{"compound": "single Pb atom on free-standing monolayer 1H-TaS2 with one S of the top layer substituted by O", "system": "where the adatom comes to rest after approaching the upper face", "method": "rev-vdW-DF2", "remark": "the same calculation in r2SCAN+rVV10 missed its lab check", "h above the central plane of the sheet [Å]": 3.09}
{"compound": "amorphous Ga2O3", "system": "Ga atom (bonded to 4 O and 1 H; to 4 O without the defect; 1.97 Å from the defect) at an O vacancy holding one H (charge -1; as H on metal; the missing O was bonded to 3 Ga; nearest metals Ga at 2.0 Å, Ga at 2.0 Å, Ga at 2.6 Å, Ga at 2.7 Å and Ga at 3.0 Å)", "method": "LAK on r2SCAN geometries", "remark": "such values missed their lab check; a learned potential made the glass; metals trap two of the electrons", "⁷¹Ga quadrupolar coupling constant C_Q [MHz]": 31.3}
{"compound": "titanium carbide (TiC)", "space_group": "Fm-3m, no. 225", "system": "cadmium impurity atoms dissolved, Δμ_i ≤ 0 and vacancy E_f ≥ 0 as the only bounds on the rich limits, no limits from other compounds", "method": "PBEsol on r2SCAN geometries", "remark": "the same calculation in r2SCAN missed its lab check; this route is in doubt", "activation energy for Ti-vacancy-mediated diffusion at equilibrium under Ti-rich conditions, referenced to the most stable site [eV]": 8.75, "equilibrium E_a for Ti-vacancy-assisted diffusion from the ground-state site, C-rich [eV]": 6.74}
{"compound": "adsorbed CN on Al/Cu-terminated η2-CuAl(001), axes b < c < a", "system": "1.23 nm² surface supercell", "method": "rev-vdW-DF2", "remark": "not checked against measurements; lies above a mixture of thinner and denser layers in rev-vdW-DF2", "adlayer formation energy per adsorbate at 4.9 nm⁻², from CH4(g), NH3(g) and H2(g) [eV]": 2.17}